Computed values

4H-SiC [P63mc], Re on Si's site, 4H polytype, charge +1, spin 1, on the quasi-cubic site of Si, about C3v symmetry, nucleus: Si with 4 C at 1.87 to 1.91 Å, 3.09 Å from the atom with the most spin, mean of 3 alike / PBEsol on HSE06 geometries (remark: the isotropic part lacks core polarization) / isotropic hyperfine interaction with the ²⁹Si nucleus -30.6 MHz / b(²⁹Si) (A∥ = a + 2b) -2.29 MHz
silicon-I, substitutional Cl dopant (ClSi), charge 0, spin 1/2, about C1 symmetry, nucleus: Si with 3 Si at 2.31 to 2.32 Å, with the most spin / r²SCAN on HSE06 geometries (remark: may be spin-contaminated; the isotropic part lacks core polarization) / isotropic hyperfine interaction with the ²⁹Si nucleus -246 MHz / b(²⁹Si) (A∥ = a + 2b) -55.3 MHz